| Crystal | Case | Theory | Remark | ETS − EIS, with the adsorbed reactant as initial state [eV] |
|---|---|---|---|---|
| CHCCH* → CHC* + CH* on Mo(321) | - | r2SCAN+rVV10//rev-vdW-DF2 | the same calculation in rev-vdW-DF2 missed its lab check | 0.73 |
| the reaction Ir(cyclo[CCHCHCHCH])(C2H4)2* → Ir(C2H4)2* + cyclo[CCHCHCHCH]* on Al/Ir-terminated IrAl(110) | - | r2SCAN+rVV10//rev-vdW-DF2 | the same calculation in rev-vdW-DF2 missed its lab check | 1.03 |
| the reaction cyclo[C(CHCH)CHCHCHCH]* → cyclo[C(CHCH)CCHCHCH]* + H* on Ir(211) | - | rev-vdW-DF2 | this method missed its lab check | 0.80 |
| reaction Rh(hfac)* → Rh(CF3C(O)CC(CF3)O)* + H* on Rh(211) | hfac: hexafluoroacetylacetonate | rev-vdW-DF2 | this method missed its lab check | 1.04 |
| CH3C(CH)(CH3)NH2* dissociation to CH3C(C)(CH3)NH2* + H* at the (111) surface of nickel | - | r2SCAN+rVV10//rev-vdW-DF2 | the same calculation in rev-vdW-DF2 missed its lab check | 0.47 |
| elementary step PH2* → PH* + H* at the Co/Si-terminated (100) surface of CoSi | - | optB88-vdW//rev-vdW-DF2 | the same calculation in rev-vdW-DF2 missed its lab check | 0.34 |
| elementary step SiClOCH(CH3)2* → CH3CH(CH3)O* + SiCl* over the Si termination of C49-TiSi2(021) indexed with a < c < b | - | r2SCAN+rVV10//rev-vdW-DF2 | the same calculation in rev-vdW-DF2 missed its lab check | 0.47 |
| elementary step AlF2* → AlF* + F* at the Al/Ni-terminated (110) surface of NiAl | - | rev-vdW-DF2 | this method missed its lab check | 0.82 |